Relaxed structures from a DFT study of N on O's site next to a vacancy of O in LaAlO3 (R-3c)

They can include metastable forms, forms that only their symmetry keeps from distorting, and reference structures, such as a clean host or a free molecule. Many lattices were held, and may come from another functional. Learned potentials proposed many of the starting structures, and made any amorphous part.

A supercell with the defect (32 Al, 32 La, 1 N and 94 O atoms, charge +3), relaxed in r2SCAN:
159
Lattice="0 0 -13.1112 0 -12.3987 4.3704 -10.7376 6.1994 4.3704" pbc="T T T"
O -1.406 -0.606 -11.988
Al -2.68 -1.531 -10.898
O -0.181 -4.656 -9.851
La -2.693 -4.639 -9.801
O -1.258 -2.194 -9.803
La -5.358 -0.003 -9.826
O -2.844 -0.023 -9.792
O -6.631 2.214 -9.821
Al -2.679 -7.74 -8.733
Al -5.356 -3.086 -8.747
Al -2.659 1.531 -8.747
Al -8.04 1.561 -8.728
O -2.532 -6.18 -7.659
O -4.08 -3.969 -7.652
La -2.678 -1.56 -7.655
O -5.218 -1.516 -7.68
O -1.39 0.634 -7.651
O -7.917 3.134 -7.674
La -2.679 -10.851 -7.638
O -1.405 -8.607 -7.617
O -4.091 -8.368 -7.617
O -1.381 -3.775 -7.601
O -6.775 -3.732 -7.634
La -8.038 -1.553 -7.635
O -6.77 0.702 -7.624
O -9.473 0.917 -7.64
O -4.078 0.945 -7.597
La -5.425 3.046 -7.63
La -10.69 3.148 -7.614
O -9.444 5.337 -7.621
Al -5.342 -9.295 -6.523
Al 0 -9.303 -6.542
Al -2.689 -4.65 -6.548
Al -5.371 -0.003 -6.544
La -2.706 -7.755 -5.554
O -1.254 -10.251 -5.502
O -3.933 -9.984 -5.473
O -3.993 -5.521 -5.502
O -6.654 -5.334 -5.48
La -10.729 -3.103 -5.46
La -5.379 -3.081 -5.478
O -2.799 -3.099 -5.454
O -6.652 -0.941 -5.498
O -1.275 -0.889 -5.464
O -9.338 -0.656 -5.453
O -3.963 -0.691 -5.46
O -9.312 3.737 -5.467
La -10.725 6.193 -5.458
La -8.039 -7.736 -5.447
O -1.315 -5.393 -5.356
O -8.213 -3.124 -5.412
La -2.67 1.408 -5.418
La -8.047 1.543 -5.439
O -5.535 1.495 -5.394
O -5.376 -7.77 -5.287
O -0.223 -7.761 -5.306
Al -10.726 -6.186 -4.365
Al -5.377 -6.118 -4.367
Al -8.052 -1.54 -4.359
Al -2.672 -1.543 -4.364
Al -10.727 3.1 -4.358
Al -5.374 3.069 -4.338
O -2.427 -9.296 -3.344
O -10.568 -4.605 -3.325
La -8.056 -4.638 -3.277
O -5.255 -4.588 -3.303
La -2.718 -4.492 -3.342
O -6.78 -2.409 -3.251
O -1.375 -2.396 -3.269
O -4.063 -2.207 -3.255
La -10.732 0.011 -3.327
O -7.877 0.033 -3.315
La -5.37 -0.004 -3.262
O -2.544 0.019 -3.292
O -9.462 2.198 -3.273
O -6.795 2.494 -3.253
O -10.572 4.638 -3.258
O -6.73 -6.823 -3.24
O -9.472 -2.138 -3.206
O -4.13 2.192 -3.204
N -3.729 -6.883 -3.114
Al -8.033 -7.742 -2.169
Al -5.361 -3.086 -2.173
Al -0.007 -3.107 -2.167
Al -8.026 1.559 -2.191
Al -10.726 6.193 -2.179
Al -2.724 -8.091 -2.098
O -3.031 -6.309 -1.751
O -1.206 -8.263 -1.191
O -0.149 -10.835 -1.088
O -6.606 -8.431 -1.116
O -8.161 -6.216 -1.057
La -5.442 -6.173 -1.077
O -6.639 -3.991 -1.091
O -1.311 -4.046 -1.108
O -9.32 -3.766 -1.093
O -3.941 -3.749 -1.07
La -7.995 -1.574 -1.112
O -5.498 -1.556 -1.065
La -2.676 -1.503 -1.079
O -9.271 0.636 -1.129
O -3.923 0.636 -1.06
O -6.609 0.896 -1.111
La -10.722 3.145 -1.102
La -5.369 3.095 -1.082
O -3.924 -8.796 -1.04
O -0.142 -1.584 -1.037
O -8.183 3.08 -1.039
Al -10.586 0.061 -0.099
Al -8.039 -4.651 0.007
Al -5.365 0.009 0.011
Al -2.673 -4.493 0.075
O -1.463 -5.611 0.979
O -4.054 -5.334 1.013
O -1.443 -9.903 1.054
La -8.047 -7.745 1.107
O -5.21 -7.736 1.066
O -6.759 -5.519 1.106
O -9.435 -5.313 1.114
La -10.646 -3.181 1.084
O -7.929 -3.071 1.07
La -5.385 -3.084 1.11
O -2.496 -3.052 1.126
O -4.114 -0.888 1.124
O -6.828 -0.626 1.085
O -10.68 1.474 1.108
La -8 1.591 1.117
O -5.25 1.577 1.085
O -9.455 3.972 1.118
La -2.7 -7.779 1.189
O -9.588 -0.882 1.159
O -6.759 3.821 1.174
Al -2.685 -10.846 2.197
Al -5.359 -6.207 2.177
Al -0.004 -6.207 2.175
Al -8.057 -1.548 2.198
O -1.251 -11.507 3.246
O -2.808 -9.296 3.302
O -6.633 -7.114 3.27
O -1.278 -7.098 3.258
O -9.332 -6.87 3.294
O -3.944 -6.856 3.265
La -8.038 -4.655 3.296
O -5.48 -4.664 3.28
O -9.292 -2.468 3.291
O -3.943 -2.467 3.271
O -6.621 -2.214 3.253
O -8.168 -0.008 3.312
O -9.329 2.414 3.269
La -10.632 0.06 3.352
Al -8.044 -7.743 4.388
Al -10.719 -3.086 4.368
O -7.915 -6.175 5.437
O -10.578 -1.537 5.449
La -10.713 -6.204 5.48
La -5.378 -6.17 5.454
O -9.478 -3.988 5.488
Al -8.062 -4.651 6.562
O -9.318 -5.588 7.632
